First-principles data

Crystal, System, Functional, Remark, Result
gaseous As(NH2)(OtBu)2, name: aminobis(tert-butoxy)arsine, G0W0@ωB97X-D3(BJ)//ωB97X-D3(BJ), -, "IE of occupied level 19, numbered from the top with degenerate levels merged 20.0 eV"
gaseous Ru(cod)(CO), "name: carbonyl(1,5-cyclooctadiene)ruthenium", G0W0@ωB97X-D3(BJ)//ωB97X-D3(BJ), not checked against measurements, "IE of occupied level 19, numbered from the top with degenerate levels merged 18.0 eV; IE of occupied level 20, numbered from the top with degenerate levels merged 18.0 eV; IE of occupied level 21, numbered from the top with degenerate levels merged 19.4 eV; IE of occupied level 22, numbered from the top with degenerate levels merged 21.3 eV; IE of occupied level 23, numbered from the top with degenerate levels merged 21.9 eV; IE of occupied level 24, numbered from the top with degenerate levels merged 24.1 eV"